Simulation summary

We ran r2SCAN on the (0 1 0) facet of tantalum pentoxide (Pmmn) (19.7 Å slab) and found that its IP is 5.87 eV.
When the (1 0 0) facet of ordered SnS₀.₅Se₀.₅ (Pmn2₁) (6.2 Å slab) is calculated with PBEsol, the IP is 5.16 eV.